We ran PBEsol on LiLuNiSn (F-43m) (+1% equibiaxial strain in (001)) (remark: without LO-TO splitting) and found that its highest zone-center phonon frequency is 381 cm-1. When LiCo2Si (Fm-3m) (at the lattice parameters of LiRh2Si) is calculated with MS1, the density of states within about 0.2 eV of the Fermi level is 0.394 states/eV per atom, the mean Fermi velocity is 5.386 10⁵ m/s and the largest spin moment on one atom is 0.000 μB.